## Si(100)-(2×1), with one Cl on each dimer atom, one impact of a neutral 25 eV F atom, incident along the normal, aimed at a point 0.1 Å from the highest Si atom, on a line that passes 0.75 Å from Cl 1.9 Å above the top and 0.10 Å from Si at the top, slab at 0 K, depths below the host's highest atom, negative above it
r2SCAN molecular dynamics results
remark: one trajectory, not a mean
increase in potential energy at t = 0.6 fs: -0.37 eV
increase in potential energy at t = 4.5 fs: -0.43 eV
increase in potential energy at t = 8.4 fs: -0.33 eV
increase in potential energy at t = 12.4 fs: 2.29 eV
increase in potential energy at t = 16.3 fs: 9.50 eV
increase in potential energy at t = 17.1 fs: 8.72 eV